First-principles data

r²SCAN predicts that Y3Rh2Cu (space group P4/mmm) has an Y 4d orbital occupancy per atom of 2.1, an occupied Y 4d band centre relative to E_F of -2.35 eV, a Rh 4d orbital occupancy per atom of 8.4, an occupied Rh 4d band centre relative to E_F of -2.46 eV, a Cu 3d orbital occupancy per atom of 9.7 and an occupied Cu 3d band centre relative to E_F of -3.13 eV.

r²SCAN gives YMg3Rh (space group P21/m) an Y 4d orbital occupancy per atom of 2.4, an occupied Y 4d band centre relative to E_F of -1.94 eV, a Rh 4d orbital occupancy per atom of 8.7 and an occupied Rh 4d band centre relative to E_F of -2.31 eV.